{"compound": "gas-phase dissociative ionization e⁻ + TiCpBr2 → TiCpBr + Br⁺ + 2 e⁻", "method": "ωB97M-V//ωB97X-D3(BJ)", "remark": "not checked against measurements", "thermochemical threshold energy at 0 K [eV]": 15.29}
{"compound": "amorphous SiO2 with 4.1 OH per nm²", "system": "reaction O-[C6H12BO2]* + MoO2Cl2 → O-MoOCl2(O[C6H12BO2])* at a full inhibitor layer of pinacolborane (bound by HBpin + H* → BC6H12O2* + H2; 2.8 per nm²), 1.45 nm² cell, gas at 10 Pa", "method": "transition-state theory on optB88-vdW//r²SCAN+rVV10", "remark": "not checked against measurements; an unconfirmed saddle; one patch of a glass that a learned potential made; the reference layer relaxed to a lower form; the slab has a lower form; with estimated vibrations", "Arrhenius activation energy of the reaction from the adsorbed state (400 °C) [eV]": 1.12, "log10 of the rate constant of the reaction from the adsorbed state in s⁻¹ (400 °C)": 4.0, "log10 of the reverse rate constant in s⁻¹ (400 °C)": 7.1, "log10 of the forward rate per site in s⁻¹, ignoring the reverse reaction (400 °C)": -4.9}
{"compound": "pristine TiN(100)", "system": "surface Ti atom (bonded to 5 N, and to N of the adsorbate; level with the adsorbate-free surface's top heavy atom; one of 2 alike) beside the adsorbed product of the step SiMe2(NMe2)2 → SiMe2(NMe2)* + NMe2*, surface concentration Γ = 0.86 nm⁻²", "method": "r²SCAN+rVV10", "remark": "the product may have lower forms", "shortest bond length Ti-N [Å]": 2.12, "longest bond length Ti-N [Å]": 2.13, "bond length Ti-N (to the adsorbate) [Å]": 2.32}
{"compound": "vacancy-compensated Sc-doped Pca2₁ ZrO2, Sc on 6.25% of cation sites and vacancies on 1.56% of O sites", "system": "biaxially strained (-1%) (111) film, single Zr30Sc2O63 SQS, coherent polarization reversal through the tetragonal structure", "method": "r²SCAN+rVV10", "remark": "not checked against measurements; probably an upper bound", "switching barrier [meV per formula unit]": 28.4}
{"compound": "amorphous Ta2O5 with 4.7 OH per nm²", "system": "reaction O-Hf(C5H5)(NMe2)2* + H2O → O-Hf(C5H5)(NMe2)(OH)* + HNMe2 (co-reactant's ligand exchange; following O-H* + HfCp(NMe2)3 → O-Hf(C5H5)(NMe2)2* + HNMe2; the grafted Hf is bonded to one O of the surface), 1.27 nm² cell", "method": "transition-state theory on r²SCAN+rVV10", "remark": "this method missed its lab check on barriers; a higher saddle may lie on the way; a lower path may exist; one patch of a glass that a learned potential made; the barrier may be largely the molecule's release from another site; the products lie above the transition state", "log10 of the rate of crossing the barrier in s⁻¹ (from the gas at 1 Torr, per free site, 100 °C)": 5.0, "log10 of the rate of crossing the barrier in s⁻¹ (from the gas at 1 Torr, per free site, 200 °C)": 4.3, "log10 of the rate of crossing the barrier in s⁻¹ (from the gas at 1 Torr, per free site, 300 °C)": 3.8, "log10 of the rate of crossing the barrier in s⁻¹ (from the gas at 1 Torr, per free site, 400 °C)": 3.4, "log10 of the rate constant of crossing the barrier in s⁻¹ (from the adsorbed state, 100 °C)": 5.9, "log10 of the rate constant of crossing the barrier in s⁻¹ (from the adsorbed state, 200 °C)": 7.2}
{"compound": "reduced-density amorphous InGaZnO4 (ρ = 5.24 g cm⁻³)", "system": "O atom (bonded to 3 In and 1 Zn; 3.48 Å from the defect) at interstitial H (charge +1; as a hydroxyl; nearest metals Ga at 2.3 Å, Zn at 2.6 Å, In at 2.6 Å, Zn at 3.1 Å and Zn at 3.4 Å)", "method": "r²SCAN", "remark": "such values missed their lab check; a learned potential made the glass", "quadrupole coupling C_Q of ¹⁷O [MHz]": -1.76, "field-gradient asymmetry η": 0.72}
{"compound": "SiMe4 adsorbed on bare W(110)", "system": "non-dissociative adsorption, θ = 0.88 nm⁻²", "method": "rev-vdW-DF2", "remark": "the same calculation in r2SCAN+rVV10 missed its lab check", "adsorption energy (negative if bound) [eV]": -0.42}
{"compound": "CuAu-ordered GaAlAs2", "space_group": "P-4m2", "system": "Ba on Ga's site, an ordered alloy", "method": "r²SCAN with HSE06 band edges", "remark": "this method missed its lab check", "highest stable charge [e]": 0.00, "lowest stable charge [e]": -1}
{"compound": "reaction Ge(OH)4(g) + e⁻ → Ge(OH)3⁺(g) + OH⁻(g) + e⁻", "method": "PBE0-D3(BJ)//ωB97X-D3(BJ)", "remark": "not checked against measurements", "thermochemical threshold energy at 0 K [eV]": 10.43}
{"compound": "the aqueous cleavage of the Si-N bond of Si(NH2)2F-NHSiH3 (a cluster model of silicon nitride) by H3PO4", "system": "2 further explicit waters, etchant at 1 mol/L, associative path", "method": "PBE0-D3(BJ)/SMD//B3LYP-D4", "remark": "this method missed its lab check; in ωB97M-V/SMD it lies below a neighboring minimum, so is no barrier from that side", "Gibbs energy of the fourth transition state relative to the separated reactants (H transfer, 25 °C) [kJ/mol]": -67.2, "Gibbs energy of the fifth transition state relative to the separated reactants (H transfer, 25 °C) [kJ/mol]": -69.1}
{"compound": "cyclo[CH(SiCl)CHCHCHCH](ads) → Cp(ads) + SiCl(ads) on the Si-terminated (111) surface of C54-TiSi2", "method": "optB88-vdW//rev-vdW-DF2", "remark": "not checked against measurements; the surface itself rearranges", "reaction energy (each species adsorbed separately) [eV]": -0.06}
{"compound": "pristine AlN(10-10)", "system": "C atom (bonded to 2 H, C and S) of intact adsorbed EtSH, surface concentration Γ = 1.08 nm⁻²", "method": "r²SCAN ΔSCF on r²SCAN+rVV10 geometries", "remark": "its lab check passed, but had no case like this; at best metastable, as a reacted form is lower", "core-level C 1s binding energy (from the vacuum level of the adsorbate-free surface, calibrated to one measured line) [eV]": 291.00}
{"compound": "decomposition of adsorbed SiF(CH3)2 to adsorbed SiFCH3 and adsorbed CH3 on the Mo(110) surface", "method": "RPBE//rev-vdW-DF2", "remark": "not checked against measurements", "reaction energy (each species adsorbed separately) [eV]": -0.12}
{"compound": "sinoite (Si2N2O)", "system": "O_{N} center, spin-1/2 center with charge -2 and roughly C1 symmetry", "method": "HSE06", "remark": "this charge is never the stable one", "net spin on all the N atoms [electrons]": 0.18, "net spin on all the O atoms [electrons]": 0.13, "net spin on all the Si atoms [electrons]": 0.69}
{"compound": "transition state of the gas-phase ligand exchange Ir(acac)(CO)2 + SiH2I2 → IrI(CO)2 + SiH2IOC(CH3)(CHC(CH3)(O))", "system": "singlet path, step 2 of 2; acac: acetylacetonate", "method": "ωB97X-D3(BJ)", "Si-O distance (bond that the reaction forms) [Å]": 1.78, "Si-O Mayer bond order (bond that the reaction forms)": 0.72}
{"compound": "Ca/Mo co-doped tetragonal HfO2 (P42/nmc) with 6.25% Ca and 6.25% Mo on the cation sites", "system": "fully relaxed Hf28Ca2Mo2O64 supercell, one special quasi-random structure", "method": "r²SCAN+rVV10", "remark": "the tetragonal cell is distorted, and is tetragonal only on average; the cell is held, and may deform if free", "effective polar phonon frequency [cm-1]": 247}